First-principles data

ωB97X-D3(BJ) predicts that gaseous Nb(OEt)3 (name: triethoxoniobium) has a Nb-O distance (center to ligand) of 1.855 Å and a O-Nb-O angle of 120 degrees.